Ni5Pt2Mn [Cmmm, no. 65] was studied in DFT-PBEsol, where its enthalpy of formation equals -0.11 eV atom⁻¹.
CuSrSb [P63/mmc, no. 194] was studied in DFT (r2SCAN), where its enthalpy of formation equals -0.84 eV atom⁻¹.
Within r2SCAN+D3(BJ), Sn2Zn2SiO8 [C2/m, no. 12] (remark: doubtful: it includes the strain energy of another functional's geometry) is found to have an enthalpy of formation of -1.86 eV atom⁻¹.
C16H4F6P2Te2 [P-1] was studied in DFT (LDA) (remark: doubtful: it includes the strain energy of another functional's geometry), where its enthalpy of formation equals -0.21 eV atom⁻¹.
Within DFT-PBEsol, Sc5Co4In [P4/mmm] is found to have an enthalpy of formation of -0.39 eV atom⁻¹.
Within DFT-PBEsol, FeY2BaO6 [R-3, no. 148] (remark: doubtful) is found to have an enthalpy of formation of -2.63 eV atom⁻¹.
Ag2Au5Ni [I4/mmm, no. 139] was studied in SevenNet-0 (machine-learned potential), where its enthalpy of formation equals 0.02 eV atom⁻¹.
Within DFT (r2SCAN), W8SiC3 [R-3m] is found to have an enthalpy of formation of 0.33 eV atom⁻¹.
Within AM05, Mg3ZnCd2S4Se2 [P1] (remark: doubtful: it includes the strain energy of another functional's geometry) is found to have an enthalpy of formation of -0.95 eV atom⁻¹.
ZrMn2Ga3 [P4/mmm] was studied in DFT-PBEsol, where its enthalpy of formation equals -0.22 eV atom⁻¹.
Pt3Fe3Nb2 [Pmmm, no. 47] was studied in DFT-PBEsol, where its enthalpy of formation equals -0.42 eV atom⁻¹.
Ti5MoRu4 [P4/mmm] was studied in DFT (LDA) (remark: doubtful: it includes the strain energy of another functional's geometry), where its enthalpy of formation equals -0.61 eV atom⁻¹.
SnHf3S7Se [P3m1, no. 156] was studied in rev-vdW-DF2, where its enthalpy of formation equals -1.38 eV atom⁻¹.
Co2IrTa [Amm2, no. 38] was studied in SOGGA (remark: doubtful: it includes the strain energy of another functional's geometry), where its enthalpy of formation equals -0.38 eV atom⁻¹.
Within rev-vdW-DF2, ordered Hf0.5Zr0.5S1.25Se0.75 [Pm, no. 6] is found to have an enthalpy of formation of -1.58 eV atom⁻¹.
Au5Co4 [I4/mmm, no. 139] (spins ferromagnetic) was studied in DFT (LDA) (remark: doubtful: it includes the strain energy of another functional's geometry), where its enthalpy of formation equals 0.25 eV atom⁻¹.
YBa5C6 [C2/m, no. 12] was studied in DFT (r2SCAN) (remark: doubtful: it includes the strain energy of another functional's geometry), where its enthalpy of formation equals 1.11 eV atom⁻¹.
PdCuSc3 [P2/m, no. 10] was studied in hybrid DFT (HSE06), where its enthalpy of formation equals -0.44 eV atom⁻¹.
GaLuSc6O [F-43m, no. 216] was studied in hybrid DFT (HSE06) (remark: doubtful: it includes the strain energy of another functional's geometry), where its enthalpy of formation equals -0.74 eV atom⁻¹.
Bi2SrS4 [R-3m, no. 166] was studied in r2SCAN+D3(BJ), where its enthalpy of formation equals -1.04 eV atom⁻¹.
Ti3Ir [Immm] was studied in DFT-PBEsol, where its enthalpy of formation equals -0.58 eV atom⁻¹.
ULi4Na2O6 [P-3m1, no. 164] was studied in GAM, where its enthalpy of formation equals -1.87 eV atom⁻¹.
Pt9Pd3Sc2Mg2 [Cm, no. 8] (Cm order with 33% unlike pairs) was studied in hybrid DFT (HSE06) (remark: doubtful: it includes the strain energy of another functional's geometry), where its enthalpy of formation equals -0.91 eV atom⁻¹.
C11H24Cl6Al2Te2 [P-1] was studied in DFT (LDA) (remark: doubtful: it includes the strain energy of another functional's geometry), where its enthalpy of formation equals -0.44 eV atom⁻¹.
Within SCAN, CoRu3Zr2Si2Ge [Amm2, no. 38] (remark: doubtful: it includes the strain energy of another functional's geometry) is found to have an enthalpy of formation of -0.65 eV atom⁻¹.
Within DFT (r2SCAN), IrIn2 [Fm-3m] is found to have an enthalpy of formation of -0.29 eV atom⁻¹.
AuPtTaMg [I-4m2, no. 119] was studied in DFT-PBEsol, where its enthalpy of formation equals -0.50 eV atom⁻¹.
Ir2NiCuAl6 [Amm2] was studied in DFT (LDA) (remark: doubtful: it includes the strain energy of another functional's geometry), where its enthalpy of formation equals -0.58 eV atom⁻¹.
Within DFT-PBEsol, CsFeO2 [Fd-3m] (remark: not the ground state; doubtful) is found to have an enthalpy of formation of -1.32 eV atom⁻¹.
SnNb3Te6 [P6322, no. 182] was studied in vdW-DF-cx (remark: doubtful: it includes the strain energy of another functional's geometry), where its enthalpy of formation equals -0.37 eV atom⁻¹.
Within rev-vdW-DF2, Ga4Se3S [P3m1] is found to have an enthalpy of formation of -0.60 eV atom⁻¹.
Within DFT-PBEsol, MoFeIr2 [Pmmm] (remark: not the ground state) is found to have an enthalpy of formation of -0.19 eV atom⁻¹.